Simulation summary

crystal & symmetry & system & method & result \\
\hline
SnMg$_{5}$Ca$_{6}$ & Cmmm, #65 & 119Sn Mössbauer spectroscopy & r²SCAN & δ(Sn) relative to CaSnO$_{3}$ or SnO$_{2}$ 2.02 mm/s; tin quadrupole splitting Δ 0.22 mm/s; V$_{zz}$(Sn) -2.64 ×10²¹ V/m²; tin electric field gradient (EFG) asymmetry parameter 0.09 \\
SnLa$_{4}$CSb & Cmcm, #63 & 119Sn Mössbauer spectroscopy & r²SCAN & δ(Sn) relative to CaSnO$_{3}$ or SnO$_{2}$ 1.84 mm/s; tin quadrupole splitting Δ 0.62 mm/s; V$_{zz}$(Sn) -7.45 ×10²¹ V/m²; tin electric field gradient (EFG) asymmetry parameter 0.12 \\
SnCuNi$_{2}$ & Pmmn, #59 & 119Sn Mössbauer spectroscopy & r²SCAN & δ(Sn) relative to CaSnO$_{3}$ or SnO$_{2}$ 1.32 mm/s; tin quadrupole splitting Δ -0.18 mm/s; V$_{zz}$(Sn) 2.22 ×10²¹ V/m²; tin electric field gradient (EFG) asymmetry parameter 0.13 \\
Sn$_{2}$InSc & P4/mmm, #123 & 119Sn Mössbauer spectroscopy & r²SCAN & δ(Sn) relative to CaSnO$_{3}$ or SnO$_{2}$ 2.43 mm/s; tin quadrupole splitting Δ -1.33 mm/s; V$_{zz}$(Sn) 15.8 ×10²¹ V/m²; tin electric field gradient (EFG) asymmetry parameter 0.31 \\
BaSnSi3O9 & P-6c2 & 119Sn Mössbauer spectrum & r²SCAN & δ(Sn) relative to CaSnO$_{3}$ or SnO$_{2}$ -0.19 mm/s; tin quadrupole splitting Δ 0.07 mm/s; V$_{zz}$(Sn) -0.79 ×10²¹ V/m²; tin electric field gradient (EFG) asymmetry parameter 0.00 \\
Y4SnBiSe2 & P2/m & 119Sn Mössbauer spectrum & r2SCAN+rVV10 & δ(Sn) relative to CaSnO$_{3}$ or SnO$_{2}$ 1.86 mm/s; tin quadrupole splitting Δ -0.08 mm/s; V$_{zz}$(Sn) 0.84 ×10²¹ V/m²; tin electric field gradient (EFG) asymmetry parameter 0.84 \\
SnMnTlBr$_{5}$ & C2/c, #15 & 119Sn Mössbauer spectroscopy & r2SCAN+rVV10 & δ(Sn) relative to CaSnO$_{3}$ or SnO$_{2}$ 4.22 mm/s; tin quadrupole splitting Δ 0.67 mm/s; V$_{zz}$(Sn) -8.10 ×10²¹ V/m²; tin electric field gradient (EFG) asymmetry parameter 0.07 \\
stannite copper cadmium tin selenide & - & 119Sn Mössbauer spectroscopy & r²SCAN & δ(Sn) relative to CaSnO$_{3}$ or SnO$_{2}$ 1.90 mm/s; tin quadrupole splitting Δ 0.09 mm/s; V$_{zz}$(Sn) -1.11 ×10²¹ V/m²; tin electric field gradient (EFG) asymmetry parameter 0.00 \\
Rb2SnO2 & P212121 & 119Sn Mössbauer spectrum & r²SCAN & δ(Sn) relative to CaSnO$_{3}$ or SnO$_{2}$ 1.88 mm/s; tin quadrupole splitting Δ 2.01 mm/s; V$_{zz}$(Sn) -23.7 ×10²¹ V/m²; tin electric field gradient (EFG) asymmetry parameter 0.40 \\
SnAuPdLa & P$\bar{6}$m2, #187 & 119Sn Mössbauer spectroscopy & r²SCAN & δ(Sn) relative to CaSnO$_{3}$ or SnO$_{2}$ 1.82 mm/s; tin quadrupole splitting Δ -0.86 mm/s; V$_{zz}$(Sn) 10.4 ×10²¹ V/m²; tin electric field gradient (EFG) asymmetry parameter 0.00 \\
SnRhSr & C2/m, #12 & 119Sn Mössbauer spectroscopy & r²SCAN & δ(Sn) relative to CaSnO$_{3}$ or SnO$_{2}$ 1.90 mm/s; tin quadrupole splitting Δ -1.79 mm/s; V$_{zz}$(Sn) 19.8 ×10²¹ V/m²; tin electric field gradient (EFG) asymmetry parameter 0.76 \\
SnIr$_{3}$Mg$_{2}$ & Cmmm, #65 & 119Sn Mössbauer spectroscopy & r²SCAN & δ(Sn) relative to CaSnO$_{3}$ or SnO$_{2}$ 1.04 mm/s; tin quadrupole splitting Δ -0.44 mm/s; V$_{zz}$(Sn) 5.06 ×10²¹ V/m²; tin electric field gradient (EFG) asymmetry parameter 0.59 \\
C$_{8}$H$_{12}$Cl$_{4}$N$_{4}$Sn & P2$_{1}$/c, #14 & 119Sn Mössbauer spectroscopy & r2SCAN+rVV10 & δ(Sn) relative to CaSnO$_{3}$ or SnO$_{2}$ 1.44 mm/s; tin quadrupole splitting Δ 4.39 mm/s; V$_{zz}$(Sn) -52.8 ×10²¹ V/m²; tin electric field gradient (EFG) asymmetry parameter 0.09 \\
SnCa$_{2}$S$_{4}$ & Pbam, #55 & 119Sn Mössbauer spectroscopy & r²SCAN & δ(Sn) relative to CaSnO$_{3}$ or SnO$_{2}$ 1.15 mm/s; tin quadrupole splitting Δ 0.98 mm/s; V$_{zz}$(Sn) -11.7 ×10²¹ V/m²; tin electric field gradient (EFG) asymmetry parameter 0.26 \\
half-Heusler titanium nickel stannide & F$\bar{4}$3m, #216 & 119Sn Mössbauer spectroscopy & r²SCAN & δ(Sn) relative to CaSnO$_{3}$ or SnO$_{2}$ 1.50 mm/s; tin quadrupole splitting Δ 0.00 mm/s \\
YCuSnS3 & Pnma & 119Sn Mössbauer spectrum & r²SCAN & δ(Sn) relative to CaSnO$_{3}$ or SnO$_{2}$ 3.79 mm/s; tin quadrupole splitting Δ 0.55 mm/s; V$_{zz}$(Sn) -6.00 ×10²¹ V/m²; tin electric field gradient (EFG) asymmetry parameter 0.83 \\
MnSnO3 & R-3c & 119Sn Mössbauer spectrum & r²SCAN & δ(Sn) relative to CaSnO$_{3}$ or SnO$_{2}$ 0.07 mm/s; tin quadrupole splitting Δ -0.07 mm/s; V$_{zz}$(Sn) 0.81 ×10²¹ V/m²; tin electric field gradient (EFG) asymmetry parameter 0.00 \\
SnCeRb$_{2}$S$_{4}$ & P2/m, #10 & 119Sn Mössbauer spectroscopy & r2SCAN+rVV10 & δ(Sn) relative to CaSnO$_{3}$ or SnO$_{2}$ 3.75 mm/s; tin quadrupole splitting Δ -0.11 mm/s; V$_{zz}$(Sn) 1.25 ×10²¹ V/m²; tin electric field gradient (EFG) asymmetry parameter 0.68 \\
BiSnSc$_{4}$N$_{2}$ & P$\bar{6}$m2, #187 & 119Sn Mössbauer spectroscopy & r²SCAN & δ(Sn) relative to CaSnO$_{3}$ or SnO$_{2}$ 2.14 mm/s; tin quadrupole splitting Δ 2.83 mm/s; V$_{zz}$(Sn) -34.1 ×10²¹ V/m²; tin electric field gradient (EFG) asymmetry parameter 0.00 \\
Bi$_{2}$SnIn$_{6}$ & Amm2, #38 & 119Sn Mössbauer spectroscopy & r2SCAN+rVV10 & δ(Sn) relative to CaSnO$_{3}$ or SnO$_{2}$ 2.39 mm/s; tin quadrupole splitting Δ -0.72 mm/s; V$_{zz}$(Sn) 8.71 ×10²¹ V/m²; tin electric field gradient (EFG) asymmetry parameter 0.09 \\
SnAl$_{2}$Ga$_{2}$ & P4/mbm, #127 & 119Sn Mössbauer spectroscopy & r²SCAN & δ(Sn) relative to CaSnO$_{3}$ or SnO$_{2}$ 2.70 mm/s; tin quadrupole splitting Δ 0.50 mm/s; V$_{zz}$(Sn) -6.06 ×10²¹ V/m²; tin electric field gradient (EFG) asymmetry parameter 0.00 \\
Pt7InSn2Bi2 & I4/mmm & 119Sn Mössbauer spectrum & r²SCAN & δ(Sn) relative to CaSnO$_{3}$ or SnO$_{2}$ 1.91 mm/s; tin quadrupole splitting Δ 1.58 mm/s; V$_{zz}$(Sn) -19.1 ×10²¹ V/m²; tin electric field gradient (EFG) asymmetry parameter 0.00 \\
BiSn2S4 & R-3m & 119Sn Mössbauer spectrum & r2SCAN+rVV10 & δ(Sn) relative to CaSnO$_{3}$ or SnO$_{2}$ 3.05 mm/s; tin quadrupole splitting Δ 0.16 mm/s; V$_{zz}$(Sn) -1.88 ×10²¹ V/m²; tin electric field gradient (EFG) asymmetry parameter 0.00 \\
Sn$_{2}$AlZr$_{5}$ & I4/mcm, #140 & 119Sn Mössbauer spectroscopy & r²SCAN & δ(Sn) relative to CaSnO$_{3}$ or SnO$_{2}$ 1.66 mm/s; tin quadrupole splitting Δ -0.95 mm/s; V$_{zz}$(Sn) 10.1 ×10²¹ V/m²; tin electric field gradient (EFG) asymmetry parameter 0.92 \\
Cu$_{5}$SnO$_{10}$B$_{2}$ & P2$_{1}$/c, #14 & 119Sn Mössbauer spectroscopy & r²SCAN & δ(Sn) relative to CaSnO$_{3}$ or SnO$_{2}$ 0.25 mm/s; tin quadrupole splitting Δ 1.04 mm/s; V$_{zz}$(Sn) -11.8 ×10²¹ V/m²; tin electric field gradient (EFG) asymmetry parameter 0.60 \\
C$_{4}$H$_{8}$Cl$_{2}$O$_{2}$Sn & P2$_{1}$/c, #14 & 119Sn Mössbauer spectroscopy & r2SCAN+rVV10 & δ(Sn) relative to CaSnO$_{3}$ or SnO$_{2}$ 1.46 mm/s; tin quadrupole splitting Δ 4.17 mm/s; V$_{zz}$(Sn) -48.9 ×10²¹ V/m²; tin electric field gradient (EFG) asymmetry parameter 0.43 \\
SnZnSc & P6$_{3}$/mmc, #194 & 119Sn Mössbauer spectroscopy & r²SCAN & δ(Sn) relative to CaSnO$_{3}$ or SnO$_{2}$ 1.67 mm/s; tin quadrupole splitting Δ -0.23 mm/s; V$_{zz}$(Sn) 2.74 ×10²¹ V/m²; tin electric field gradient (EFG) asymmetry parameter 0.00 \\
SnPd$_{2}$Ca$_{2}$ & C2/c, #15 & 119Sn Mössbauer spectroscopy & r²SCAN & δ(Sn) relative to CaSnO$_{3}$ or SnO$_{2}$ 1.76 mm/s; tin quadrupole splitting Δ 0.30 mm/s; V$_{zz}$(Sn) -3.61 ×10²¹ V/m²; tin electric field gradient (EFG) asymmetry parameter 0.29 \\
SnGa$_{3}$Pt$_{4}$La$_{2}$ & P$\bar{4}$m2, #115 & 119Sn Mössbauer spectroscopy & r²SCAN & δ(Sn) relative to CaSnO$_{3}$ or SnO$_{2}$ 1.60 mm/s; tin quadrupole splitting Δ 0.67 mm/s; V$_{zz}$(Sn) -8.08 ×10²¹ V/m²; tin electric field gradient (EFG) asymmetry parameter 0.00 \\
Na2CeSnCl8 & P2/m & 119Sn Mössbauer spectrum & r2SCAN+rVV10 & δ(Sn) relative to CaSnO$_{3}$ or SnO$_{2}$ 3.13 mm/s; tin quadrupole splitting Δ 0.86 mm/s; V$_{zz}$(Sn) -10.3 ×10²¹ V/m²; tin electric field gradient (EFG) asymmetry parameter 0.30 \\
SnBa$_{2}$S$_{4}$ & Ama2, #40 & 119Sn Mössbauer spectroscopy & r2SCAN+rVV10 & δ(Sn) relative to CaSnO$_{3}$ or SnO$_{2}$ 1.28 mm/s; tin quadrupole splitting Δ -0.29 mm/s; V$_{zz}$(Sn) 3.44 ×10²¹ V/m²; tin electric field gradient (EFG) asymmetry parameter 0.14 \\
SnPb$_{2}$As$_{2}$S$_{6}$ & P$\bar{3}$, #147 & 119Sn Mössbauer spectroscopy & r2SCAN+rVV10 & δ(Sn) relative to CaSnO$_{3}$ or SnO$_{2}$ 3.98 mm/s; tin quadrupole splitting Δ 0.06 mm/s; V$_{zz}$(Sn) -0.75 ×10²¹ V/m²; tin electric field gradient (EFG) asymmetry parameter 0.00 \\